[r2SCAN] LaMg2In (F-43m): V/N = 26.2 Å³ per atom
[r2SCAN] IrNZr6 (No. 2): V/N = 19.4 Å³ per atom
[r²SCAN+rVV10] Ba3OSSe (No. 11): V/N = 33.7 Å³ per atom
[r2SCAN] F6KTl2Y (No. 14): V/N = 19.6 Å³ per atom
[r²SCAN+rVV10] C20H14F2O3 (P-1): V/N = 9.6 Å³ per atom
[r²SCAN+rVV10] Fr5HBr4 (I4/mmm): V/N = 47.8 Å³ per atom
[r2SCAN] Li2ThP2 (P-3m1): V/N = 20.8 Å³ per atom
[r²SCAN+rVV10] Ce3Rb4S8Sc (No. 166): V/N = 28.2 Å³ per atom
[r²SCAN+U] AlBa2F11V2 (No. 145): V/N = 13.9 Å³ per atom
[r2SCAN] Ag2Pt3 (No. 166): V/N = 15.9 Å³ per atom
[r2SCAN] As2Ni3 (No. 12): V/N = 13.0 Å³ per atom
[r2SCAN] Dy5Ni2Sb (I4/mcm): V/N = 23.9 Å³ per atom
[r2SCAN] NiPd14Pt (No. 38): V/N = 14.8 Å³ per atom
[r²SCAN+rVV10] Ca6IrTe2 (No. 189): V/N = 29.3 Å³ per atom
[r²SCAN+rVV10] CaCl5NaRb2 (No. 63): V/N = 28.1 Å³ per atom
[r2SCAN] TiMn2As4 (C2/m): V/N = 18.6 Å³ per atom
[r2SCAN] ZrAsH (P-6m2): V/N = 13.9 Å³ per atom
[r2SCAN] PPd5Zn2 (No. 55): V/N = 14.3 Å³ per atom
[r2SCAN] Sc6Pt2In (Immm): V/N = 21.8 Å³ per atom
[r2SCAN] Cu2Gd2O2SSe (No. 99): V/N = 16.1 Å³ per atom
[r²SCAN+rVV10] Br2Cl4K (No. 122): V/N = 30.1 Å³ per atom
[r2SCAN] Ag9Sr3Zn2 (No. 71): V/N = 22.3 Å³ per atom
[r2SCAN] P2TaTi (No. 164): V/N = 15.7 Å³ per atom
[r²SCAN+rVV10] PaSe4Th3 (No. 139): V/N = 25.3 Å³ per atom
[r2SCAN] CoIrPt14 (Amm2): V/N = 15.1 Å³ per atom
[r2SCAN] AsB2Rh5Sc2 (No. 127): V/N = 13.2 Å³ per atom
[r2SCAN] CoCr2Pt9 (No. 123): V/N = 14.8 Å³ per atom
[r2SCAN] AgPmS3Sr (No. 11): V/N = 24.8 Å³ per atom
[r2SCAN] Lu4Al2O9 (P21/c): V/N = 12.9 Å³ per atom
[r2SCAN] PdSrZn4 (No. 51): V/N = 19.7 Å³ per atom
[r2SCAN] Al3CrV4 (No. 47): V/N = 14.4 Å³ per atom
[r²SCAN+rVV10] AsCl2Rb5Se4 (No. 38): V/N = 36.7 Å³ per atom